Calculated properties

[HSE06] V_O–F complex near the interface of Al2O3 with As-terminated In0.5Ga0.5As(001), 2.8 Å into the amorphous Al2O3 from interface 1, the upper As-terminated (001) face of In0.5Ga0.5As against Al2O3 (remark: one site in one model): net spin moment (charge state +1) = 0.00 μB, length of the F atom's shortest bond, to Al (charge state +1) = 1.886 Å, intrinsic atomic orbital (IAO) charge of the F atom (charge state +1) = -0.47 e
[RPBE-D3(0) on r2SCAN+rVV10 geometries] one B atom on free-standing monolayer 1H-MoS2 with O in place of one S of the upper face, where it lands from below (remark: bonds of the sheet break open): net spin moment = 1 μB
[HSE06] As_Se in free-standing monolayer GaSe (remark: such sites, shapes and spins missed their lab check): net spin moment (charge -1) = 0.0 μB, distance from the As atom to its nearest neighbour, Ga (charge -1) = 2.42 Å, Bader charge of the As atom (charge -1) = -0.65 e
[HSE06] Sn on Ga's site with added H near the interface of amorphous Al2O3 on β-Ga2O3(-201), 7.0 Å into the β-Ga2O3 from interface 1 (remark: one site in one model; its depth differs with its charge): net spin moment (charge state +2) = 0.00 μB
[HSE06] P on Si's site with added H near the interface of nitrided SiO2 on the polar faces of 4H-SiC, 5.8 Å into the 4H-SiC from interface 1, the Si face, (0001), of 4H-SiC against nitrided SiO2 (remark: one site in one model): net spin moment (charge state +1) = 1 μB, largest Hirshfeld spin of one atom, on P (charge state +1) = 0.37 μB
[HSE06] O vacancy with 2 N in place of 2 O beside it near the interface of amorphous SiO2 on β-Ga2O3(-201), 1.0 Å into the β-Ga2O3 from interface 1 (remark: one site in one model): net spin moment (charge state -1) = 1 μB, largest Hirshfeld spin of one atom, on Ga (charge state -1) = 0.26 μB
[HSE06] O interstitial near SiO2 on both polar faces of Al0.25Ga0.75N, 2.4 Å into the Al0.25Ga0.75N from interface 2, the N face, (000-1), of Al0.25Ga0.75N against SiO2, bonded to 2 Al + 2 Ga at charge +2, bonded to 2 Al + 1 Ga at charge -2 (remark: one site in one model): net spin moment (charge state -1) = 1 μB, length of the O atom's shortest bond, to Al (charge state -1) = 1.735 Å, intrinsic atomic orbital (IAO) charge of the O atom (charge state -1) = -0.81 e, largest Hirshfeld spin of one atom, on N (charge state -1) = 0.69 μB
[HSE06+D3(BJ)] an S vacancy with added 2 H near the interface of amorphous Al2O3 on monolayer MoS2, 1.5 Å into the monolayer MoS2 from interface 1 (remark: one site in one model): net spin moment (charge state -1) = 1 μB, largest Hirshfeld spin of one atom, on Mo (charge state -1) = 0.70 μB
[HSE06] near-interfacial Ge_i defect in a heterostructure of HfO2/SiO2 on Si0.75Ge0.25(001) epitaxially strained to Si, 0.9 Å into the Si0.75Ge0.25 from interface 4, the lower (001) face of Si0.75Ge0.25 against SiO2, bonded to 3 O at charge +2, bonded to 2 Si at charge -1 (remark: one site in one model): net spin moment (charge state +1) = 1 μB, length of the Ge atom's shortest bond, to Si (charge state +1) = 2.298 Å, intrinsic atomic orbital (IAO) charge of the Ge atom (charge state +1) = -0.14 e, largest Hirshfeld spin of one atom, on Ge (charge state +1) = 0.46 μB
[HSE06] In_Hf near the a-HfO2/a-InGa3Zn2O8 interface, 1.4 Å into the amorphous HfO2 from interface 2, at a site bonded to 6 O (remark: one site in one model): net spin moment (charge state 0) = 1 μB, length of the In atom's shortest bond, to O (charge state 0) = 2.089 Å, intrinsic atomic orbital (IAO) charge of the In atom (charge state 0) = 1.17 e, largest Hirshfeld spin of one atom, on O (charge state 0) = 0.48 μB
[HSE06] N_O near the a-Al2O3/a-In3GaZn2O8 interface, 6.9 Å into the amorphous In3GaZn2O8 from interface 1, at a site bonded to 1 Ga + 1 In + 2 Zn (remark: one site in one model): net spin moment (charge state 0) = 1 μB, length of the N atom's shortest bond, to Ga (charge state 0) = 1.962 Å, intrinsic atomic orbital (IAO) charge of the N atom (charge state 0) = -0.94 e, largest Hirshfeld spin of one atom, on N (charge state 0) = 0.66 μB
[HSE06] N_O near the a-SiO2/a-InGaZnO4 interface, 0.3 Å into the amorphous SiO2 from interface 1, at a site bonded to 1 In + 1 Si + 1 Zn (remark: one site in one model): net spin moment (charge state +3) = 2 μB, length of the N atom's shortest bond, to O (charge state +3) = 1.249 Å, intrinsic atomic orbital (IAO) charge of the N atom (charge state +3) = -0.02 e, largest Hirshfeld spin of one atom, on N (charge state +3) = 1.25 μB
[HSE06] interstitial O near the interface of amorphous Al2O3 on amorphous InGa3Zn2O8, 3.6 Å into the amorphous Al2O3 from interface 1, bonded to 1 Al + 1 O at charge +1, bonded to 4 Al at charge -2 (remark: one site in one model): net spin moment (charge state +1) = 1 μB, length of the O atom's shortest bond, to O (charge state +1) = 1.301 Å, intrinsic atomic orbital (IAO) charge of the O atom (charge state +1) = -0.16 e, largest Hirshfeld spin of one atom, on O (charge state +1) = 0.48 μB
[rev-vdW-DF2 on r2SCAN+rVV10 geometries] one P atom on suspended monolayer hexagonal BN with a tetravacancy of one N and its three bonded neighbours, where it lands (remark: bonds of the sheet break open): net spin moment = 1 μB, size of the largest atomic moment that opposes the main one (in its PAW sphere) = 0.08 μB, size of the largest atomic moment (in its PAW sphere) = 0.34 μB
[HSE06] defect complex V_O + 2 H near the heterointerface of a monoclinic HfO2(001) film on amorphous SiO2, 5.9 Å into the monoclinic HfO2 from interface 1 (remark: one site in one model; the passivant doesn't stay bonded at the defect): net spin moment (charge state +4) = 0.00 μB
[r2SCAN] interstitial Co atom in a-SiOₓ (x = 1.5), charge +1, mean over cells' lowest sites (remark: the glass is a bond-switching model): net spin moment = 1 μB
[HSE06] oxygen-vacancy–hydrogen complex near the interface of an amorphous ZrO2 film on amorphous Al2O3, 0.6 Å into the amorphous ZrO2 from interface 1 (remark: one site in one model): net spin moment (charge state 0) = 1 μB, length of the H atom's shortest bond, to Zr (charge state 0) = 2.070 Å, intrinsic atomic orbital (IAO) charge of the H atom (charge state 0) = -0.27 e, largest Hirshfeld spin of one atom, on Zr (charge state 0) = 0.36 μB
[HSE06] Si_Ga near the a-Al2O3/a-InGaZnO4 interface, 0.3 Å into the amorphous InGaZnO4 from interface 2, at a site bonded to 5 O (remark: one site in one model): net spin moment (charge state +1) = 0.00 μB, length of the Si atom's shortest bond, to O (charge state +1) = 1.630 Å, intrinsic atomic orbital (IAO) charge of the Si atom (charge state +1) = 1.72 e
[HSE06] near-interfacial O_i defect in an a-Al2O3/a-SiO2 stack, 5.5 Å into the amorphous Al2O3 from interface 2, bonded to 1 O at charge +2, bonded to 2 Al at charge -2 (remark: one site in one model; the defect moves or rebonds away from this site; its depth differs with its charge): net spin moment (charge state -1) = 1 μB, length of the O atom's shortest bond, to Al (charge state -1) = 1.769 Å, intrinsic atomic orbital (IAO) charge of the O atom (charge state -1) = -0.47 e, largest Hirshfeld spin of one atom, on O (charge state -1) = 0.77 μB
[HSE06] V_P-F complex near the interface of coherently strained In0.5Ga0.5As on InP(001), 2.3 Å into the InP from interface 1 (remark: one site in one model; its depth differs with its charge): net spin moment (charge state -1) = 1 μB, length of the F atom's shortest bond, to In (charge state -1) = 2.167 Å, intrinsic atomic orbital (IAO) charge of the F atom (charge state -1) = -0.56 e, largest Hirshfeld spin of one atom, on In (charge state -1) = 0.17 μB
[HSE06] H-decorated V_O near the interface of SiO2 on Si0.75Ge0.25(001) strained to match Si, 5.6 Å into the amorphous SiO2 from interface 1 (remark: one site in one model): net spin moment (charge state -1) = 0.00 μB, length of the H atom's shortest bond, to Si (charge state -1) = 1.453 Å, intrinsic atomic orbital (IAO) charge of the H atom (charge state -1) = -0.14 e
[HSE06] interstitial H near the interface of amorphous HfO2 on amorphous In2O3, 0.6 Å into the amorphous In2O3 from interface 1, bonded to 1 O at charge +1, bonded to 2 Hf + 1 In at charge -1 (remark: one site in one model): net spin moment (charge state 0) = 1 μB, intrinsic atomic orbital (IAO) charge of the H atom (charge state 0) = 0.01 e, largest Hirshfeld spin of one atom, on H (charge state 0) = 0.35 μB
[HSE06] As dangling bond (backed by two Ga and one As) with added NH2 near the interface of Al2O3 on As-terminated GaAs(001), 1.2 Å into the GaAs from interface 2, the lower As-terminated (001) face of GaAs against Al2O3 (remark: one site in one model; the passivant also bonds to other atoms): net spin moment (charge state 0) = 0.00 μB
[HSE06] complex of one nitrogen vacancy and 2 hydrogen atoms near the interface of Al2O3 on GaN(0001), 0.9 Å into the GaN from interface 2, the N face, (000-1), of GaN against Al2O3 (remark: one site in one model): net spin moment (charge state +3) = 0.00 μB
[HSE06] Ga_Al near the a-Al2O3/a-InGaZn4O7 interface, 1.8 Å into the amorphous Al2O3 from interface 2, at a site bonded to 5 O (remark: one site in one model): net spin moment (charge state 0) = 0.00 μB, length of the Ga atom's shortest bond, to O (charge state 0) = 1.839 Å, intrinsic atomic orbital (IAO) charge of the Ga atom (charge state 0) = 1.06 e
[HSE06] an O vacancy with added 2 H near the interface of orthorhombic Hf0.5Zr0.5O2(100) on amorphous SiO2, 3.0 Å into the orthorhombic Hf0.5Zr0.5O2 from interface 1 (remark: one site in one model): net spin moment (charge state +1) = 1 μB, largest Hirshfeld spin of one atom, on Zr (charge state +1) = 0.58 μB
[HSE06] Zn vacancy with added 2 H near the interface of amorphous Al2O3 on ZnO(11-20), 2.3 Å into the ZnO from interface 1 (remark: one site in one model): net spin moment (charge state 0) = 0.00 μB
[HSE06] near-interfacial O_i defect in an a-HfO2/a-In3GaZn2O8 stack, 4.3 Å into the amorphous In3GaZn2O8 from interface 2, bonded to 1 In + 2 O at charge +2, bonded to 3 In + 1 Zn at charge -2 (remark: one site in one model): net spin moment (charge state 0) = 0.00 μB, length of the O atom's shortest bond, to O (charge state 0) = 1.488 Å, intrinsic atomic orbital (IAO) charge of the O atom (charge state 0) = -0.49 e
[HSE06] H interstitial close to the Si(001)/Al2O3 interface, 0.5 Å into the amorphous Al2O3 from interface 1, the upper (001) face of Si against Al2O3, bonded to 1 O at charge +1, bonded to 1 Al at charge -1 (remark: one site in one model): net spin moment (charge state -1) = 0.00 μB, length of the H atom's shortest bond, to Al (charge state -1) = 1.659 Å, intrinsic atomic orbital (IAO) charge of the H atom (charge state -1) = -0.28 e
[HSE06-D3(BJ) on r2SCAN+rVV10 geometries] one H2O molecule on free-standing graphene with a four-atom hole (one C and its three neighbours), at the transition state for passing through (remark: the spin state depends on the k-mesh): net spin moment = 2 μB
[HSE06] a Ga dangling bond (backed by three N) with Si in place of the Ga near the interface of SiO2 on GaN(1-100), 0.6 Å into the GaN from interface 1 (remark: one site in one model): net spin moment (charge state +1) = 1 μB, length of the Si atom's shortest bond, to N (charge state +1) = 1.773 Å, intrinsic atomic orbital (IAO) charge of the Si atom (charge state +1) = 1.12 e, largest Hirshfeld spin of one atom, on Si (charge state +1) = 0.58 μB
[HSE06] normal Si–Si bond carrying an added S atom close to the Si(001)/SiO2 interface, 0.2 Å into the amorphous SiO2 from interface 2 (remark: one site in one model): net spin moment (charge state 0) = 0.00 μB, length of the S atom's shortest bond, to Si (charge state 0) = 2.069 Å, intrinsic atomic orbital (IAO) charge of the S atom (charge state 0) = -0.41 e